First-principles data

Crystal, System, Method, Remark, Zero-point correction to the reaction energy (from the separated reactants to the separated products) [eV]
"Si(100)-(2×1), with one F on each dimer atom", "etch step (*Si)2(*SiF)Si• + FNO(g) → (*Si)2(*SiF)SiF + NO(g) (the dangling bond taking F from FNO), 1.18 nm² cell", r2SCAN+rVV10, other bonds change too, 0.00